Simulation summary

| Formula | Space group | Case | Method | Remark | Result |
|---|---|---|---|---|---|
| Mn2Fe | #15 | (001) surface, d_slab = 5.9 Å | DFT (r2SCAN) | doubtful | density of electronic states g(E) within roughly 0.2 eV on either side of the Fermi level 1.693 states/eV per atom |
| ordered Al0.5Ga0.5SbO4 | #8 | - | DD-PBE0 | - | calculated band gap 4.6 eV |
| La2PdAl6 | P-3m1 | (10-10) surface, 5.2 Å film | HISS | doubtful: it includes the strain energy of another functional's geometry | surface energy per unit area 1.0 J/m² |
| Ti2Sn | #194 | Mg at the Ti position (11-fold site), substituted fraction x = 1/24 | hybrid DFT (HSE06) | - | density of electronic states g(E) within roughly 0.4 eV on either side of the Fermi level 0.505 states/eV per atom |
| Nb4GaSb2 | I4/mcm | (101) surface, 4.5 Å film | DFT (PBEsol) | - | density of electronic states g(E) within roughly 0.2 eV on either side of the Fermi level 0.608 states/eV per atom |
| thortveitite-type scandium digermanate | - | Ru at the Ge position, substituted fraction x = 1/6 | AM05 | doubtful: it includes the strain energy of another functional's geometry | substitutional energy 3.9 eV |
| CsBrClF | P63mc | - | DFT (PBEsol) | doubtful | harmonic mean of the directional hole effective masses 4.254 m₀ |
| Ru4NiAl5 | #12 | - | DFT (r2SCAN) | - | density of electronic states g(E) within roughly 0.4 eV on either side of the Fermi level 0.515 states/eV per atom |
| TaPd14Cu | P4/mmm | - | DFT (r2SCAN) | - | density of electronic states g(E) within roughly 0.4 eV on either side of the Fermi level 0.948 states/eV per atom |
| Ga2Ge2O7 | #14 | (010) surface, d_slab = 9.7 Å | DFT (LDA) | - | electron affinity χ 6.2 eV |
| Sc2SiSe | R-3m | (11-20) surface, 11.3 Å film | HSE12s | doubtful: it includes the strain energy of another functional's geometry | surface energy per unit area 1.4 J/m² |
| Co2CuSi2 | P4/mbm | - | HSE12 | - | density of electronic states g(E) within roughly 0.4 eV on either side of the Fermi level 0.186 states/eV per atom |